## Hg₂Cd₂MgSe₅ [I4̄m2, No. 119]
HSE06 results
cell volume per atom: 28.7 Å³ per atom

## Al₂PtNi [P4/mmm, No. 123], constrained to the RhPtAl₂ lattice
PBEsol results
N(E) within ~0.2 eV of E_F: 0.471 states/eV per atom
mean Fermi speed: 6.063 10⁵ m/s
maximum spin magnetic moment on a single atom: 0.000 Bohr magnetons

## AlSeCl [Pmmn, No. 59], under 2 GPa pressure
HSE06+D3 results
calculated minimum vertical band gap: 2.239 eV

## CoLa₂Ba [R3̄m, No. 166]
PET-OMat-S (machine-learned potential) results
heat of formation: -0.05 eV atom⁻¹

## GaIn₃S₄ [Cm, No. 8], (100) plane strained biaxially by -2%
rev-vdW-DF2 results
electron band mass: 0.16 m_0

## Cu₇Ni₂ [Immm, No. 71]
HSE06 results
N(E) within ~0.2 eV of E_F: 0.360 states/eV per atom

## Pb₂PtLaSi [I4mm, No. 107]
r²SCAN results
cell volume per atom: 24.8 Å³ per atom

## pyrochlore indium disilicate, [001], [110] shear strain component = +3.6%
r²SCAN results
remark: doubtful
directional harmonic mean hole mass ⟨1/m_h*⟩⁻¹: 1.656 m_0

## BiGa₂Ag₃Se₆ [C2/m, No. 12]
BEEF-vdW results
heat of formation: -0.27 eV atom⁻¹

## V₂FeSi₂ [P4/mbm, No. 127]
PBEsol results
cell volume per atom: 12.3 Å³ per atom

## LuSrF₅ [Immm, No. 71]
r²SCAN results
heat of formation: -4.22 eV atom⁻¹

## MoTa₂Se₄Te₂ [P3m1, No. 156], (0001) plane strained biaxially by +4.5%
HSE12s+SOC results
N(E) within ~0.2 eV of E_F: 0.445 states/eV per atom